* Sr2AgO2Br [R-3m, #166]: SCAN onset of strong absorption (10 per μm) 3.559 eV, reflectance at 589 nm 11.94 %, refractive index at 589 nm 2.056, extinction coefficient at 589 nm 0.000, refractive index at 193 nm 1.852, extinction coefficient at 193 nm 0.398
* ordered Hg0.375Mg0.625S0.875Se0.125 [P3m1, #156], +1% biaxial strain in the (0001) plane: r2SCAN hole mass (harmonic mean over directions) 0.442 m_e, energy relative to the unstrained cell 1.416 meV/atom, mean in-plane stress, positive in tension 0.950 GPa
* Sn2Cd3S3Se2 [R3m, #160]: PBEsol formation energy -0.40 eV/atom
* MoSeTe [P-1]: LDA (remark: doubtful: it includes the strain energy of another functional's geometry) formation energy -0.46 eV/atom
* mercury(II) molybdate [P2/c, #13]: HSE06+BSE binding energy of the lowest direct exciton 0.383 eV, energy of the lowest bright exciton 2.784 eV, reflectance at 589 nm 20.97 %, refractive index at 589 nm 2.689
* Ba2Sr4TiO8 [I4/mmm, #139]: rigid-ion Morse (force field) volume 18.4 Å³/atom
* TiSn3S8 [R-3m, #166], +1% biaxial strain in the (11-20) plane: MACE-MPA-0 (machine-learned potential) volume 23.2 Å³/atom
* ZnN3 [P2_1/c, #14]: rev-vdW-DF2 calculated smallest direct gap 1.893 eV